## GaFe2Mn (1 1 0) surface (Fm-3m), 4.0 Å slab
HSE06 results
remark: not the ground state; doubtful: it includes the strain energy of another functional's geometry
surface energy per unit area: 1.57 J/m2

## zeta-Fe2N-type CV2 (1 1 0) surface, 7.1 Å slab
HSEsol results
remark: doubtful: it includes the strain energy of another functional's geometry
surface energy per unit area: 3.57 J/m2